compound; system; theory; remark; result
gaseous GeF2(OH); name: difluoro(hydroxo)germanium; B2GP-PLYP-D3(BJ)//ωB97X-D3(BJ); not checked against measurements; "vertical ionization energy 10.49 eV; adiabatic ionization energy 9.19 eV; vertical electron affinity 2.41 eV; adiabatic electron affinity 3.30 eV; anion vertical detachment energy 4.10 eV"
gaseous RhMeCl2; name: dichloro(methyl)rhodium; PBE0-D3(BJ)//ωB97X-D3(BJ); "not checked against measurements; a ground state's spin is unsure"; "vertical ionization energy 9.47 eV; adiabatic ionization energy 9.40 eV; vertical electron affinity 3.00 eV; adiabatic electron affinity 3.15 eV"